Calculations on the initial uptake of tricarbonyl(trimethylenemethane)ruthenium with no inhibitor on wurtzite CoO(0001) with 5.7 bridging OH per nm² (a model of cobalt's native oxide) versus amorphous SiO2 with 4.1 OH per nm² (gas-phase precursor at a pressure of 10 Pa) with transition-state theory on rev-vdW-DF2//r2SCAN+rVV10 (no better than guessing on published processes) (remark: this method missed its lab check on sticking probabilities; first steps on ideal surfaces, not a film's selectivity; one patch of a glass that a learned potential made; the limits are for a further step that takes 1 s or no time; the reference surface relaxed to a lower form; the slab has a lower form; this approach missed its lab check on selectivity; this method nearly closes the oxide's gap; uptake on oxidised Co is rough) yield a lower limit of log10 of the uptake rate on oxidised Co over that on SiO2 (150 °C) of -3.3, a lower limit of log10 of the uptake rate on oxidised Co over that on SiO2 (250 °C) of -2.0, a lower limit of log10 of the uptake rate on oxidised Co over that on SiO2 (350 °C) of -1.0, a upper limit of log10 of the uptake rate on oxidised Co over that on SiO2 (150 °C) of -2.1, a upper limit of log10 of the uptake rate on oxidised Co over that on SiO2 (250 °C) of 0.4 and a upper limit of log10 of the uptake rate on oxidised Co over that on SiO2 (350 °C) of 3.0.